Computed values

* CeU₂O₆ in I4/mmm: r²SCAN+U ΔE_f -3.73 eV per atom
* CaBe₂F₆ in P2: DD-RSH-CAM calculated E_gap 14.72 eV
* YZrSb in I4/mmm: r²SCAN site magnetic moment (max.) 0.10 μ_B, J_s 0.06 T, abs((N_↑ − N_↓)/(N_↑ + N_↓)) at E_F 26 %, energy of the lowest non-ferromagnetic order relative to the ferromagnetic state 1 meV per magnetic atom
* BaPt(CN)₄ in P4/mmm: r²SCAN ΔE_f -0.27 eV per atom
* SrPtF6 in R-3: r²SCAN shear modulus μ 8 GPa, tensile modulus 20 GPa
* GeO₂ in I4̄3m: GGA-PBE volumetric mass density 2.80 g/cm^3, cohesive energy E_c 4.90 eV per atom; vs lab value: GeO2 (phase not stated): cohesive energy 5.01 eV per atom (heats of formation); GeO2 (α): density 6.239 g/cm³
* Li₄BN₂I in I4₁/amd: r²SCAN bulk modulus B 30 GPa
* K₃P in P6₃/mmc: evGW0 calculated E_gap 1.18 eV
* YN in Cmcm: GGA-PBE ΔE_f -1.39 eV per atom; vs lab value: YN (fcc, Fm-3m): formation enthalpy -71.5 kcal/mol (298 K)
* KNbO₃ in Ima2: r²SCAN net spin moment 0.00 μB/atom
* LiCrSiO₄ in Imma: r²SCAN+U ΔE_f -2.67 eV per atom
* Ge₄AsTe₅ in Imm2: r²SCAN+rVV10 ΔE_f -0.02 eV per atom
* K2OsTaO6 in R-3m: r²SCAN+rVV10 volume 12.1 Å³/atom
* rocksalt KBr: r²SCAN+rVV10 volumetric mass density 2.83 g/cm^3, energy above the convex hull of competing phases -303 meV atom⁻¹, cohesive energy E_c 3.18 eV per atom; vs lab value: density 2.76 g/cm³ (single crystal, 300 K), cohesive energy 2.94 eV per atom (NaCl structure)
* Li₆SnSi in Cm: a learned potential, on a structure that the potential relaxed and DFT didn't volume of the MLFF-optimized structure without DFT optimization 16.04 Å³/atom, E_f (MLIP energy and geometry, not DFT-relaxed) -0.303 eV per atom, MLIP energy above competing phases (MLIP-relaxed structure, no DFT relaxation) 53 meV atom⁻¹
* NaCaAl₄ in Pmma: r²SCAN net spin moment 0.00 μB/atom
* CdMnOF₂ in I2₁2₁2₁: r²SCAN ΔE_f -2.20 eV per atom
* B₂O₃ in I4̄2d: r²SCAN ΔE_f -2.51 eV per atom; vs lab value: B2O3 (phase not stated): formation enthalpy -1272.8 kJ/mol (298 K)
* Ba2FeMoO6 in R-3m: r²SCAN ΔE_f -2.54 eV per atom
* Al3V(OH)12 in R-3: r²SCAN+rVV10 ΔE_f -1.86 eV per atom
* Li₅AgNb₄O₈ in R3̄m: r²SCAN net spin moment 0.00 μB/atom
* Ca₅Y₂Ge₂Si₈ in Amm2: r²SCAN ΔE_f -0.58 eV per atom
* MgTi₁₀H₈ in Immm: GGA-PBE calculated E_gap 0.00 eV
* ScCo₄Si₂ in P4₂/mnm, no spin: r²SCAN bulk modulus B 204 GPa
* SrLa₂Fe₂O₇ in P4₂/mnm: r²SCAN+U calculated E_gap 2.83 eV
* anticotunnite Cs₂Se: r²SCAN volume 44.8 Å³/atom
* CoBr2 in I-42d: r²SCAN+U+rVV10 max. AM spin splitting 0.19 eV, energy of the lowest non-altermagnetic order relative to the lowest altermagnetic order 5.7 meV per magnetic atom
* AgZn₂InTe₄ in I4̄2m: r²SCAN volumetric mass density 5.74 g/cm^3, energy above the convex hull of competing phases 11 meV atom⁻¹, cohesive energy E_c 2.62 eV per atom
* HfCoGa in Pnma: GGA-PBE volume 15.4 Å³/atom
* elpasolite Rb₂KScF₆ in Fm3̄m: G0W0 with spin-orbit coupling calculated E_gap 10.96 eV
* KTiVO5 in P21/c: r²SCAN+rVV10 calculated lowest direct bandgap 2.59 eV
* K2PtCl6-type Rb₂MoBr₆: r²SCAN+U+rVV10 volume 31.8 Å³/atom